DFT results

[r²SCAN+rVV10] Al_1 on Rh(100) (remark: the program warned about an electronic state): minimum adatom–Rh distance in the ground-state adsorption geometry = 2.44 Å, adsorption height at the most stable site, measured from the clean surface's topmost atom = 1.50 Å, Bader charge in the most favourable adsorption site = 1.48 e, magnitude of the adatom's Hirshfeld magnetic moment (spin only) at the lowest-energy site = 0.00 μ_B